DFT results

According to DFT (r2SCAN), SrPa2O6 in Immm has a density of 8.78 g/cm³, an energy above competing phases of 11 meV/atom and a cohesive energy of 7.34 eV/atom.